| Crystal | Symmetry | Case | Method | Energy of formation [eV/atom] | experimental value |
|---|---|---|---|---|---|
| LiSc₂Mg₂Ti₂C | R3̄m | - | PBEsol | -0.21 | - |
| Na₂GeVO₅ | P4/nmm | - | r2SCAN+U | -2.21 | - |
| TlNO₂ | Amm2 | - | HSE06+D3 | -0.42 | TlNO2 (cubic, Pm-3m): formation enthalpy = -142 kJ/mol (298 K) |
| LuPdAs | F4̄3m | - | r2SCAN | -1.15 | - |
| Fe₂IrH | P3̄m1 | - | r2SCAN | -0.03 | - |
| W₂Ni₃B | P6₃/mmc | - | r2SCAN | -0.02 | - |
| Fe₂PtGe | I4̄m2 | - | r2SCAN | -0.13 | - |
| Na₂MnBr₄ | Cmmm | - | r2SCAN+U | -1.57 | - |
| Lu₂Re₂Si₂C | C2/m | - | r2SCAN | -0.65 | - |
| MgScO(BO₃) | Cm | - | PBE | -2.94 | - |
| Li₃RhIn₂ | P6̄2m | - | r2SCAN | -0.27 | - |
| Ba₅Sn₃ | I4/mcm | without spin polarization | r2SCAN | -0.77 | - |